transition-state theory on ωB97M-V//r2SCAN+rVV10 gives the reaction O-H* + HfCp2Cl2 → O-Hf(C5H5)Cl2* + CpH (with further changes of bonds; HfCp2Cl2 = dichlorobis(cyclopentadienyl)hafnium) on amorphous TiO2 with 4.1 OH per nm² (1.46 nm² cell, gas at 10 Pa) (remark: r2SCAN+rVV10 missed its lab check on sticking probabilities; one patch of a glass that a learned potential made; with estimated vibrations) a log10 of the forward rate constant from the adsorbed state (s⁻¹) at 250 °C of 3.5.